Computed values

MnCuTlS2 [I-4m2, no. 119] | r²SCAN | me* in the ab plane 0.31 m_0 | electron mass parallel to the c-axis 0.82 m_0
MgPtCl6 [C2/m] | r2SCAN+rVV10 | nearest-neighbour Pt–Cl distance 2.32 angstrom | nearest-neighbour Mg–Cl distance 2.45 angstrom